Calculated properties

Ag2BiCu2Pd2O8 (Fmmm, #69); r²SCAN; formation energy per atom -0.61 eV per atom
CsRbHgCl4 (Ama2, #40); r²SCAN; formation energy per atom -1.65 eV per atom
Ba2Mn2CuAlP4 (Pccm, #49); r²SCAN; formation energy per atom -0.97 eV per atom
Hf2CH (P3m1, #156); r²SCAN; formation energy per atom -0.83 eV per atom